DFT results

Compound & Case & Theory & Remark & Result \\
\hline
a-GaZnO (Ga:Zn = 1:1) & O atom (of a hydroxyl; neighbours Ga at 1.86 Å (which has 4 O), Zn at 1.97 Å (4 O); H at 0.986 Å; 0.99 Å from the defect) at interstitial H (charge +1; as a hydroxyl; nearest metals Ga at 2.4 Å, Zn at 2.4 Å, Ga at 2.7 Å, Ga at 2.7 Å and Zn at 2.9 Å) & r2SCAN with half a core hole & such values missed their lab check; a learned potential made the glass; includes a lasting rearrangement of the glass & defect-induced shift of the same atom's O K-edge onset 1.86 eV; O K-edge absorption centroid shift relative to the same atom without the defect 1.48 eV \\
amorphous In-Ga-Zn oxide (In:Ga:Zn = 2:1:3) & O atom (of a hydroxyl; neighbours Ga at 1.91 Å (which has 4 O), Zn at 2.23 Å (5 O), In at 2.30 Å (6 O); H at 1.012 Å; 1.01 Å from the defect) at interstitial H (charge +1; as a hydroxyl; nearest metals Ga at 2.2 Å, Zn at 2.4 Å, Zn at 2.6 Å, Ga at 2.9 Å and In at 2.9 Å) & r2SCAN with half a core hole & such values missed their lab check; a learned potential made the glass & defect-induced shift of the same atom's O K-edge onset 1.80 eV; O K-edge absorption centroid shift relative to the same atom without the defect 1.18 eV \\
amorphous In-Ga-Zn oxide (In:Ga:Zn = 1:4:1) & O atom (neighbours Ga at 1.79 Å (which has 4 O), Ga at 1.88 Å (5 O), Ga at 2.21 Å (5 O); 3.57 Å from the defect) at an O vacancy (charge +2; the missing O was bonded to 1 In, 2 Ga and 1 Zn; nearest metals In at 2.4 Å, Ga at 2.5 Å, Zn at 2.7 Å, Ga at 2.8 Å and Zn at 3.2 Å) & r2SCAN with half a core hole & such values missed their lab check; a learned potential made the glass; includes a lasting rearrangement of the glass & defect-induced shift of the same atom's O K-edge onset -0.25 eV; O K-edge absorption centroid shift relative to the same atom without the defect -0.07 eV \\
a-In–Ga–Zn–O with cation ratio In:Ga:Zn = 1:1:2 & O atom (neighbours Ga at 1.92 Å (which has 4 O), Ga at 1.99 Å (4 O), In at 2.10 Å (5 O), Zn at 2.32 Å (4 O); 3.8 Å from the defect) at an O vacancy (charge +2; the missing O was bonded to 2 Ga and 1 Zn; nearest metals Zn at 1.9 Å, Ga at 2.2 Å, Zn at 2.5 Å, Zn at 2.6 Å and Ga at 2.9 Å) & r2SCAN with half a core hole & such values missed their lab check; a learned potential made the glass; includes a lasting rearrangement of the glass & defect-induced shift of the same atom's O K-edge onset 0.38 eV; O K-edge absorption centroid shift relative to the same atom without the defect -0.73 eV \\
amorphous In-Ga-Zn oxide (In:Ga:Zn = 2:1:1) & O atom (of those within 4 Å) whose 1s level changes most at an O vacancy (charge 0) & r2SCAN with half a core hole & such values missed their lab check; a learned potential made the glass; some sites may ionize in a larger cell; some sites include a lasting rearrangement of the glass & ΔE_onset (O K-edge XAS, same atom with defect minus without, max over 33 sites) 0.39 eV; variability (1 SD) of the O K-edge absorption threshold shift across 33 sites 0.38 eV; E_onset(defect) − E_onset(defect-free) for the O K edge of the same atom, averaged over the 4 sites bound to 2 In and 1 Ga -0.37 eV; shift of the O K-edge absorption onset relative to the same atom without the defect, mean over the 6 sites bonded to 2 In, 1 Ga and 1 Zn -0.19 eV; shift of the O K-edge absorption onset relative to the same atom without the defect, mean over the 3 sites bonded to 3 In -0.63 eV \\
amorphous Ga-Zn oxide (Ga:Zn = 2:1) & O atom (neighbours Ga at 1.87 Å (which has 5 O), Ga at 1.92 Å (3 O), Zn at 1.93 Å (4 O); 3.07 Å from the defect) at an O vacancy (charge 0; the missing O was bonded to 3 Ga; nearest metals Ga at 1.6 Å, Ga at 1.7 Å, Ga at 2.4 Å, Ga at 2.8 Å and Zn at 3.1 Å) & r2SCAN with half a core hole & such values missed their lab check; a learned potential made the glass; includes a lasting rearrangement of the glass & defect-induced shift of the same atom's O K-edge onset -0.55 eV; O K-edge absorption centroid shift relative to the same atom without the defect -0.05 eV \\
a-In–Ga–Zn–O with cation ratio In:Ga:Zn = 1:2:1 & O atom (neighbours Zn at 1.94 Å (which has 4 O), Ga at 1.99 Å (4 O), In at 2.10 Å (4 O), Zn at 2.11 Å (5 O); 2.41 Å from the defect) at an O vacancy (charge +2; the missing O was bonded to 1 In, 1 Ga and 1 Zn; nearest metals Zn at 2.5 Å, In at 2.8 Å, Ga at 2.9 Å, Ga at 3.2 Å and Zn at 3.3 Å) & r2SCAN with half a core hole & such values missed their lab check; a learned potential made the glass & defect-induced shift of the same atom's O K-edge onset -0.31 eV; O K-edge absorption centroid shift relative to the same atom without the defect -0.27 eV \\
a-InGaO (In:Ga = 1:5) & O atom (neighbours Ga at 1.95 Å (which has 4 O), Ga at 1.98 Å (5 O), Ga at 2.01 Å (5 O), Ga at 2.27 Å (5 O); 3.87 Å from the defect) at an O vacancy (charge +2; the missing O was bonded to 1 In and 2 Ga; nearest metals Ga at 2.4 Å, Ga at 2.6 Å, In at 2.6 Å, In at 3.0 Å and Ga at 3.1 Å) & LAK with a full core hole on r2SCAN geometries & such values missed their lab check; a learned potential made the glass; includes a lasting rearrangement of the glass & defect-induced shift of the same atom's O K-edge onset 0.44 eV; O K-edge absorption centroid shift relative to the same atom without the defect -0.57 eV \\
amorphous form of InGaZnO4 & O atom (of a hydroxyl; neighbours In at 2.21 Å (which has 6 O), In at 2.22 Å (6 O), Ga at 2.23 Å (5 O); H at 0.965 Å; 0.96 Å from the defect) at interstitial H (charge +1; as a hydroxyl; nearest metals Ga at 2.6 Å, In at 2.7 Å, In at 2.7 Å, Ga at 3.0 Å and Zn at 3.4 Å) & LAK with a full core hole on r2SCAN geometries & such values missed their lab check; a learned potential made the glass; includes a lasting rearrangement of the glass & defect-induced shift of the same atom's O K-edge onset 1.73 eV; O K-edge absorption centroid shift relative to the same atom without the defect 0.84 eV \\
amorphous Ga-Zn oxide (Ga:Zn = 5:1) & O atom (neighbours Ga at 1.87 Å (which has 4 O), Ga at 1.87 Å (4 O), Zn at 1.97 Å (4 O); 2.53 Å from the defect) at an O vacancy (charge 0; the missing O was bonded to 2 Ga and 1 Zn; nearest metals Ga at 1.4 Å, Ga at 1.6 Å, Zn at 2.3 Å, Ga at 2.8 Å and Ga at 3.2 Å) & r2SCAN with half a core hole & such values missed their lab check; a learned potential made the glass & defect-induced shift of the same atom's O K-edge onset 0.09 eV; O K-edge absorption centroid shift relative to the same atom without the defect -0.31 eV \\
a-InZnO (In:Zn = 2:1) & O atom (of a hydroxyl; neighbours In at 2.11 Å (which has 5 O), In at 2.28 Å (6 O); H at 0.994 Å; 0.99 Å from the defect) at interstitial H (charge +1; as a hydroxyl; nearest metals Zn at 2.5 Å, In at 2.6 Å, In at 2.6 Å, Zn at 2.7 Å and In at 2.8 Å) & LAK with a full core hole on r2SCAN geometries & such values missed their lab check; a learned potential made the glass & defect-induced shift of the same atom's O K-edge onset 2.09 eV; O K-edge absorption centroid shift relative to the same atom without the defect 1.08 eV \\
a-InGaO (In:Ga = 1:2) & O atom (neighbours Ga at 1.88 Å (which has 4 O), Ga at 1.90 Å (4 O), Ga at 1.91 Å (4 O); 2.08 Å from the defect) at an O vacancy (charge +2; the missing O was bonded to 3 Ga; nearest metals Ga at 2.0 Å, Ga at 2.1 Å, Ga at 2.2 Å, In at 3.2 Å and Ga at 3.7 Å) & LAK with a full core hole on r2SCAN geometries & such values missed their lab check; a learned potential made the glass; includes a lasting rearrangement of the glass & defect-induced shift of the same atom's O K-edge onset 0.45 eV; O K-edge absorption centroid shift relative to the same atom without the defect 0.01 eV \\
amorphous In-Zn oxide (In:Zn = 1:5) & O atom (of a hydroxyl; neighbours Zn at 1.94 Å (which has 4 O), Zn at 1.97 Å (4 O), Zn at 2.40 Å (4 O); H at 1.014 Å; 1.01 Å from the defect) at interstitial H (charge +1; as a hydroxyl; nearest metals Zn at 2.3 Å, Zn at 2.4 Å, Zn at 2.5 Å, Zn at 2.6 Å and Zn at 3.1 Å) & r2SCAN with a full core hole & such values missed their lab check; a learned potential made the glass & defect-induced shift of the same atom's O K-edge onset 1.21 eV; O K-edge absorption centroid shift relative to the same atom without the defect 0.86 eV \\
a-InZnO (In:Zn = 1:3) & O atom (neighbours Zn at 1.87 Å (which has 3 O), Zn at 2.02 Å (4 O), Zn at 2.08 Å (4 O), In at 2.26 Å (5 O); 1.49 Å from the defect) at an O vacancy (charge +2; the missing O was bonded to 1 In and 3 Zn; nearest metals Zn at 2.1 Å, Zn at 2.1 Å, In at 2.5 Å, Zn at 2.8 Å and In at 3.3 Å) & LAK with a full core hole on r2SCAN geometries & such values missed their lab check; a learned potential made the glass & defect-induced shift of the same atom's O K-edge onset 0.32 eV; O K-edge absorption centroid shift relative to the same atom without the defect 0.16 eV \\
a-InZnO (In:Zn = 1:2) & O atom (neighbours Zn at 2.07 Å (which has 3 O), Zn at 2.07 Å (4 O), Zn at 2.11 Å (5 O), Zn at 2.13 Å (5 O), Zn at 2.32 Å (5 O); 2.67 Å from the defect) at an O vacancy (charge 0; the missing O was bonded to 4 Zn; nearest metals Zn at 1.4 Å, Zn at 1.6 Å, Zn at 1.7 Å, Zn at 2.3 Å and Zn at 3.1 Å) & r2SCAN with a full core hole & such values missed their lab check; a learned potential made the glass & defect-induced shift of the same atom's O K-edge onset -0.28 eV; O K-edge absorption centroid shift relative to the same atom without the defect 0.02 eV \\
a-In–Ga–Zn–O with cation ratio In:Ga:Zn = 5:1:3 & O atom (neighbours In at 2.05 Å (which has 5 O), Zn at 2.05 Å (4 O), Zn at 2.06 Å (4 O), In at 2.16 Å (5 O); 2.5 Å from the defect) at an O vacancy (charge +2; the missing O was bonded to 2 In and 2 Zn; nearest metals In at 2.3 Å, In at 2.5 Å, Zn at 2.5 Å, Zn at 2.7 Å and Zn at 2.8 Å) & r2SCAN with a full core hole & such values missed their lab check; a learned potential made the glass; includes a lasting rearrangement of the glass & defect-induced shift of the same atom's O K-edge onset 0.42 eV; O K-edge absorption centroid shift relative to the same atom without the defect -0.25 eV \\
amorphous In-Ga-Zn oxide (In:Ga:Zn = 1:3:2) & O atom (neighbours Ga at 1.85 Å (which has 4 O), Ga at 1.88 Å (4 O), Zn at 1.96 Å (4 O); 3.54 Å from the defect) at an O vacancy (charge 0; the missing O was bonded to 1 Ga and 3 Zn; nearest metals Zn at 1.2 Å, Ga at 1.4 Å, Zn at 3.0 Å, Zn at 3.2 Å and Ga at 3.2 Å) & r2SCAN with a full core hole & such values missed their lab check; a learned potential made the glass; includes a lasting rearrangement of the glass & defect-induced shift of the same atom's O K-edge onset -0.10 eV; O K-edge absorption centroid shift relative to the same atom without the defect 0.33 eV \\
a-InGaO (In:Ga = 2:1) & O atom (of a hydroxyl; neighbours Ga at 2.04 Å (which has 6 O), In at 2.32 Å (5 O), In at 2.39 Å (6 O); H at 0.971 Å; 0.97 Å from the defect) at interstitial H (charge +1; as a hydroxyl; nearest metals Ga at 2.4 Å, In at 2.6 Å, Ga at 2.9 Å, In at 2.9 Å and In at 3.1 Å) & LAK with a full core hole on r2SCAN geometries & such values missed their lab check; a learned potential made the glass & defect-induced shift of the same atom's O K-edge onset 2.10 eV; O K-edge absorption centroid shift relative to the same atom without the defect 0.70 eV \\
amorphous In-Ga oxide (In:Ga = 3:1) & O atom (neighbours Ga at 1.87 Å (which has 4 O), Ga at 1.94 Å (3 O), In at 2.21 Å (6 O); 3.27 Å from the defect) at an O vacancy (charge 0; the missing O was bonded to 2 In and 2 Ga; nearest metals Ga at 1.5 Å, Ga at 1.7 Å, In at 2.5 Å, In at 2.7 Å and In at 3.6 Å) & r2SCAN with a full core hole & such values missed their lab check; a learned potential made the glass & defect-induced shift of the same atom's O K-edge onset -0.29 eV; O K-edge absorption centroid shift relative to the same atom without the defect 0.06 eV \\
amorphous In-Zn oxide (In:Zn = 1:1) & O atom (of a hydroxyl; neighbours In at 2.26 Å (which has 5 O), In at 2.27 Å (6 O), In at 2.37 Å (6 O); H at 0.978 Å; 0.98 Å from the defect) at interstitial H (charge +1; as a hydroxyl; nearest metals In at 2.6 Å, In at 2.7 Å, In at 2.7 Å, In at 2.8 Å and In at 2.9 Å) & r2SCAN with half a core hole & such values missed their lab check; a learned potential made the glass & defect-induced shift of the same atom's O K-edge onset 2.43 eV; O K-edge absorption centroid shift relative to the same atom without the defect 1.41 eV \\
a-InZnO (In:Zn = 5:1) & O atom (neighbours In at 2.11 Å (which has 5 O), In at 2.12 Å (6 O), In at 2.13 Å (4 O); 2.41 Å from the defect) at an O vacancy (charge +2; the missing O was bonded to 4 In; nearest metals In at 2.4 Å, In at 2.4 Å, In at 2.6 Å, In at 2.7 Å and In at 3.6 Å) & LAK with a full core hole on r2SCAN geometries & such values missed their lab check; a learned potential made the glass & defect-induced shift of the same atom's O K-edge onset -0.34 eV; O K-edge absorption centroid shift relative to the same atom without the defect -0.34 eV \\
amorphous form of In2O3 & O atom (neighbours In at 2.11 Å (which has 5 O), In at 2.14 Å (5 O), In at 2.33 Å (6 O), In at 2.39 Å (6 O); 2.53 Å from the defect) at an O vacancy (charge +2; the missing O was bonded to 3 In; nearest metals In at 2.3 Å, In at 2.3 Å, In at 2.6 Å, In at 3.0 Å and In at 3.5 Å) & r2SCAN with a full core hole & such values missed their lab check; a learned potential made the glass; includes a lasting rearrangement of the glass & defect-induced shift of the same atom's O K-edge onset -0.60 eV; O K-edge absorption centroid shift relative to the same atom without the defect 0.09 eV \\
a-In–Ga–Zn–O with cation ratio In:Ga:Zn = 3:2:1 & O atom (neighbours Ga at 1.82 Å (which has 4 O), In at 2.11 Å (5 O), In at 2.12 Å (6 O); 2.75 Å from the defect) at an O vacancy (charge +2; the missing O was bonded to 1 In and 2 Ga; nearest metals In at 2.2 Å, Ga at 2.4 Å, Ga at 3.2 Å, In at 3.7 Å and Ga at 3.8 Å) & LAK with a full core hole on r2SCAN geometries & such values missed their lab check; a learned potential made the glass & defect-induced shift of the same atom's O K-edge onset 0.18 eV; O K-edge absorption centroid shift relative to the same atom without the defect -0.15 eV \\